Calculated properties

InGaZnO₄ in a low-density amorphous state at 5.53 g/cm³, O atom (bonded to 1 Ga and 2 Zn at 1.81 to 1.94 Å), no defects, quench #8; r²SCAN with semicore states (remark: such values missed their lab check; a learned potential made the glass); ¹⁷O QCC (C_Q) 4.36 MHz
amorphous In-Ga-Zn oxide (In:Ga:Zn = 2:1:2), O atom (bonded to 1 In, 1 Ga and 2 Zn; 3.66 Å from the defect) at interstitial H (charge -1; as H on metal; nearest metals Ga at 1.6 Å, Ga at 2.1 Å, Zn at 2.9 Å, Ga at 3.2 Å and Ga at 3.2 Å); LAK on r²SCAN geometries (remark: such values missed their lab check; a learned potential made the glass; usually not the lowest form at this charge); ¹⁷O QCC (C_Q) 3.77 MHz
amorphous mixed oxide of indium, gallium and zinc in the atomic proportions 1:1:4, O atom (bonded to 1 Ga and 3 Zn; 2.96 Å from the defect) at an O vacancy holding one H (charge -1; as H on metal; the missing O was bonded to 1 In and 3 Zn; nearest metals Ga at 1.5 Å, In at 1.8 Å, Zn at 2.5 Å, Zn at 2.6 Å and Zn at 3.3 Å); LAK on r²SCAN geometries (remark: such values missed their lab check; a learned potential made the glass; metals trap two of the electrons, and in HSE06 such forms are almost never as stable as charge +1; the sign means little, as η is near 1); ¹⁷O QCC (C_Q) -2.88 MHz
amorphous In-Ga mixed oxide with a molar In-to-Ga ratio of 3:1, O atom (bonded to 4 In; 3.40 Å from the defect) at an O vacancy (charge 0; the missing O was bonded to 3 In; nearest metals In at 1.8 Å, In at 2.2 Å, In at 2.3 Å, In at 2.8 Å and Ga at 3.8 Å); r2SCAN (remark: such values missed their lab check; a learned potential made the glass); ¹⁷O QCC (C_Q) 2.09 MHz; quadrupolar asymmetry 0.66
amorphous mixed oxide of indium, gallium and zinc in the atomic proportions 1:3:6, O atom (bonded to 4 Zn; 3.33 Å from the defect) at interstitial H (charge +1; as a hydroxyl; nearest metals Zn at 2.4 Å, Zn at 2.5 Å, Zn at 2.5 Å, Zn at 2.6 Å and Ga at 2.8 Å); r2SCAN (remark: such values missed their lab check; a learned potential made the glass); ¹⁷O QCC (C_Q) 1.75 MHz; quadrupolar asymmetry 0.47
amorphous mixed oxide of indium, gallium and zinc in the atomic proportions 4:2:3, O atom (bonded to 2 In and 1 Ga at 1.79 to 2.19 Å), no defects, quench #6; LAK on r²SCAN geometries (remark: such values missed their lab check; a learned potential made the glass); ¹⁷O QCC (C_Q) -4.09 MHz
amorphous In-Ga-Zn oxide (In:Ga:Zn = 1:3:2), O atom (bonded to 2 Ga and 1 Zn at 1.85 to 1.93 Å), defect-free, quenched sample 7; r2SCAN (remark: such values missed their lab check; a learned potential made the glass); ¹⁷O QCC (C_Q) 5.44 MHz; quadrupolar asymmetry 0.60
amorphous In-Ga-Zn oxide (In:Ga:Zn = 1:1:2), O atom (bonded to 1 In and 2 Ga; 3.03 Å from the defect) at an O vacancy holding one H (charge -1; as H on metal; the missing O was bonded to 2 Ga and 1 Zn; nearest metals Ga at 1.6 Å, Zn at 2.0 Å, In at 3.0 Å, Zn at 3.2 Å and Zn at 3.4 Å); HSE06 on r²SCAN geometries (remark: such values missed their lab check; a learned potential made the glass; it may ionize in a larger cell; metals trap two of the electrons, and in HSE06 such forms are almost never as stable as charge +1; includes a lasting rearrangement of the glass); ¹⁷O QCC (C_Q) 5.93 MHz
amorphous Ga-Zn mixed oxide with a molar Ga-to-Zn ratio of 2:1, O atom (bonded to 2 Ga and 1 Zn; 3.80 Å from the defect) at an O vacancy (charge 0; the missing O was bonded to 3 Ga; nearest metals Ga at 1.4 Å, Ga at 1.6 Å, Ga at 2.3 Å, Ga at 3.4 Å and Zn at 3.4 Å); r2SCAN (remark: such values missed their lab check; a learned potential made the glass); ¹⁷O QCC (C_Q) 5.16 MHz; quadrupolar asymmetry 0.42
amorphous In-Ga-Zn oxide (In:Ga:Zn = 1:4:1), O atom (bonded to 3 Ga and 1 Zn; 3.11 Å from the defect) at an O vacancy holding one H (charge -1; as H on metal; the missing O was bonded to 1 In and 2 Ga; nearest metals Ga at 1.7 Å, In at 1.8 Å, Ga at 2.3 Å, Ga at 3.2 Å and Ga at 3.3 Å); r2SCAN (remark: such values missed their lab check; a learned potential made the glass; metals trap two of the electrons, and in HSE06 such forms are almost never as stable as charge +1); ¹⁷O QCC (C_Q) 2.47 MHz; quadrupolar asymmetry 0.86
amorphous mixed oxide of indium, gallium and zinc in the atomic proportions 3:1:2, O atom (bonded to 4 In; 3.65 Å from the defect) at an O vacancy (charge +2; the missing O was bonded to 1 In, 2 Ga and 1 Zn; nearest metals Zn at 2.0 Å, In at 2.1 Å, Ga at 2.2 Å, Ga at 2.3 Å and In at 3.7 Å); LAK on r²SCAN geometries (remark: such values missed their lab check; a learned potential made the glass; includes a lasting rearrangement of the glass); ¹⁷O QCC (C_Q) -2.79 MHz
amorphous mixed oxide of indium, gallium and zinc in the atomic proportions 2:1:1, O atom (bonded to 2 In, 1 Ga and 1 Zn; 3.46 Å from the defect) at an O vacancy holding one H (charge +1; as H on metal; the missing O was bonded to 2 In and 2 Zn; nearest metals Zn at 2.0 Å, In at 2.2 Å, In at 2.2 Å, Zn at 2.5 Å and Zn at 3.5 Å); HSE06 on r²SCAN geometries (remark: such values missed their lab check; a learned potential made the glass); ¹⁷O QCC (C_Q) -3.61 MHz